First-principles data

InAlPAs in #25, (001) in-plane biaxial strain of -1.5% / GGA-PBEsol / average volume per atom 24 Å^3/atom
K10N3Cl in P-6m2 / PET-OMAD-S (machine-learned potential) / average volume per atom 35 Å^3/atom
ordered Zr0.5Hf0.5Si in #59 / DFT-LDA / average volume per atom 17 Å^3/atom
Pb2TiRuO6 in #123 / DFT-LDA / density ρ 9.363 g cm⁻³ / average distance from each atom to its closest neighbor 2.090 Å / a-axis lattice constant 5.526 Å / c-axis lattice parameter 3.830 Å / average nearest-neighbor distance at the 12-coordinate Pb site 2.745 Å
Te2MoO9 in #164 / GGA-PBEsol / a-axis lattice constant 5.350 Å / c-axis lattice parameter 6.548 Å / density ρ 5.066 g cm⁻³ / average distance from each atom to its closest neighbor 1.887 Å / shortest O–X distance (X in the first shell) 1.883 Å / distance from oxygen to the furthest atom in its first coordination sphere 1.899 Å
cubic spinel Cd2SnO4 / GGA-PBEsol / density ρ 7.029 g cm⁻³ / average distance from each atom to its closest neighbor 2.071 Å / a-axis lattice constant 9.166 Å / average nearest-neighbor distance at the 6-coordinate Cd site 2.293 Å; vs observed: a = 9.206 Å (cubic spinel)
ordered W0.5Mo0.5Se2, nanosheet / PET-OMAD-S (machine-learned potential) / mean in-plane stiffness (2D Young's modulus) 109.0 N/m
FeB-type TiSi in #62, [001] axis strained by +1.5%, remaining dimensions unchanged / GGA-PBE / average distance from each atom to its closest neighbor 2.502 Å / shortest Si–X distance (X in the first shell) 2.416 Å / distance from silicon to the furthest atom in its first coordination sphere 2.787 Å
IrPt2NiSi4 in #6, (100) in-plane biaxial strain of +1.5% / GGA-PBE / a-axis lattice constant 5.381 Å / unit-cell edge length b 3.589 Å / c-axis lattice parameter 6.083 Å / density ρ 10.65 g cm⁻³ / average distance from each atom to its closest neighbor 2.409 Å / shortest Si–X distance (X in the first shell) 2.375 Å
GeAl2Te4 in #166 / DFT-LDA / average volume per atom 27 Å^3/atom
Al4AsN3 in #8 / DFT-LDA / D(E) averaged from about 0.2 eV below to about 0.2 eV above EF 0.052 states/eV per atom
rutile WO2 in #136 / GGA-PBE / density ρ 10.56 g cm⁻³ / average distance from each atom to its closest neighbor 1.985 Å / a-axis lattice constant 5.007 Å / c-axis lattice parameter 2.709 Å / average nearest-neighbor distance at the 6-coordinate W site 2.037 Å; vs observed: WO2 (monoclinic, P21/c): density 10.82 g/cm³ (X-ray density)